Simulation summary

Ru4RhPt3 (110) surface (space group P4mm, tetragonal), 5.7 Å thick / DFT (PBEsol) / WF 5.22 eV
TiRh2Sn (space group I4/mmm), (100) surface, 4.1 Å film / DFT (PBEsol) / WF 4.46 eV